Calculated properties

Task: estimate the DFT-r2SCAN result for intermetallic Mg3Rh2PdIn3 (P-62m).
Answer: C_abs/V of a small sphere in water (400–700 nm) 20 μm²/μm³ and C_abs/V of a small sphere in water (700–1350 nm) 5.4 μm²/μm³

Q: What does DFT-r2SCAN give for ordered SnAs0.5P0.5 (R-3m)?
A: The C_abs/V of a small sphere in water (400–700 nm) is 7.3 μm²/μm³ and the C_abs/V of a small sphere in water (700–1350 nm) is 5.2 μm²/μm³.

Q: What does DFT-r2SCAN give for intermetallic Mn2FeRh (I-4m2)?
A: The C_abs/V of a small sphere in water (400–700 nm) is 11 μm²/μm³ and the C_abs/V of a small sphere in water (700–1350 nm) is 3.2 μm²/μm³.

Q: What does DFT-r2SCAN give for intermetallic Mg2IrGa3 (P63/mmc)?
A: The C_abs/V of a small sphere in water (400–700 nm) is 12 μm²/μm³ and the C_abs/V of a small sphere in water (700–1350 nm) is 7.0 μm²/μm³.

Task: estimate the DFT-r2SCAN result for intermetallic YTi2Al20 (Fd-3m).
Answer: C_abs/V of a small sphere in water (400–700 nm) 10 μm²/μm³ and C_abs/V of a small sphere in water (700–1350 nm) 2.1 μm²/μm³

Q: What does DFT-r2SCAN give for intermetallic BaCuZn (P63/mmc)?
A: The C_abs/V of a small sphere in water (400–700 nm) is 34 μm²/μm³ and the C_abs/V of a small sphere in water (700–1350 nm) is 5.6 μm²/μm³.

Q: What does DFT-r2SCAN give for intermetallic Sc4Ru3Ag (R-3m)?
A: The C_abs/V of a small sphere in water (400–700 nm) is 16 μm²/μm³ and the C_abs/V of a small sphere in water (700–1350 nm) is 6.9 μm²/μm³.

Task: estimate the DFT-r2SCAN result for the lanthanum gold gallium silicide La2Au4GaSi3 (P-4m2).
Answer: C_abs/V of a small sphere in water (400–700 nm) 15 μm²/μm³ and C_abs/V of a small sphere in water (700–1350 nm) 7.9 μm²/μm³

Task: estimate the DFT-r2SCAN result for CaFeAl3 (Pm-3m).
Answer: C_abs/V of a small sphere in water (400–700 nm) 8.5 μm²/μm³ and C_abs/V of a small sphere in water (700–1350 nm) 2.6 μm²/μm³

Q: What does r2SCAN+rVV10 give for the hafnium telluride Hf3Te4 (P63/m)?
A: The C_abs/V of a small sphere in water (400–700 nm) is 16 μm²/μm³ and the C_abs/V of a small sphere in water (700–1350 nm) is 11 μm²/μm³.

Q: What does DFT-r2SCAN give for intermetallic ZrAuAl (P-6m2)?
A: The C_abs/V of a small sphere in water (400–700 nm) is 14 μm²/μm³ and the C_abs/V of a small sphere in water (700–1350 nm) is 5.0 μm²/μm³.

Q: What does DFT-r2SCAN give for intermetallic Ta4Nb4W (I4/mmm)?
A: The C_abs/V of a small sphere in water (400–700 nm) is 14 μm²/μm³ and the C_abs/V of a small sphere in water (700–1350 nm) is 4.9 μm²/μm³.